{"formula": "diamond (carbon)", "xc": "GGA-PBE", "longitudinal sound speed in the polycrystalline material [km s⁻¹]": 17.95, "isotropic aggregate VS [km s⁻¹]": 12.18, "elastic Debye temperature θD [K]": 2214, "experiment": "longitudinal speed of sound = 18 km/s (diamond, 293 K), transverse speed of sound = 12300 m/s, or 12.3 km/s (diamond), Debye temperature = 2240 K (diamond, 0 K)"}